Within HSE06, Al$_8$CO$_4$N$_4$ (P1) is found to have a calculated band gap of 4.72 eV.

IrPbNaI$_6$ (P312) was studied in r2SCAN, where its calculated band gap equals 1.69 eV.

CrTbSi (P4/nmm) was studied in PBEsol (remark: 4f levels left out), where its calculated band gap equals 0.00 eV.

Within HSE06, Cs$_3$KSO$_4$Te (Pmc2$_1$) is found to have a calculated band gap of 3.22 eV.

Th$_2$PtN$_2$ (P$\bar{3}$m1) was studied in HSE06, where its calculated band gap equals 0.94 eV.

NbSbO$_5$ (Cc) was studied in HSE06, where its calculated band gap equals 4.09 eV.

ordered MgSnAs$_{1.5}$P$_{0.5}$ (C2) was studied in r²SCAN+rVV10, where its calculated band gap equals 1.18 eV.

Mn3Fe3As2S (P-62m) was studied in r2SCAN, where its calculated band gap equals 0.00 eV.